crystal, case, functional, remark, result
one N atom replacing one O atom in a-InGaZnO4, "site: O, original bonds: O–Ga 1.84 Å, O–Ga 1.88 Å, O–Zn 2.03 Å", HSE06 (relaxed in HSE06), "a learned potential made the glass; not checked against measurements, and a related check on crystals missed; one site in one model", effective electron correlation energy (U) -0.09 eV
H interstitial near SiO2 on polar-face 4H-SiC, "1.5 Å into the amorphous SiO2 from interface 2, the C face, (000-1), of 4H-SiC against SiO2, bonded to 2 O at charge +1, bonded to 1 O at charge -1", TASK, "one site in one model; includes a wider rearrangement of the stack; the H stays a proton, with its electrons on the stack's own atoms; not converged with the cell's size; its depth differs with its charge; the same calculation in HSE06 missed its lab check", "effective electron correlation energy, U_eff, of the defect in charge state 0 -0.76 eV"